DFT results

compound	space group	system	functional	maximum host-atom displacement [angstrom]
GaSe	P-6m2	neutral interstitial Se, supercell of 32 atoms	PBE+D3(BJ)	0.921
Zr3Si3N8	R3	neutral N vacancy (next to 2 Si), 28-atom cell	PBEsol	0.313
zinc-blende BeSe	F-43m	neutral Li interstitial, supercell of 54 atoms	PBEsol	0.121
Ti2Ge2SeS	P4mm	neutral H interstitial, supercell of 24 atoms	LDA	0.276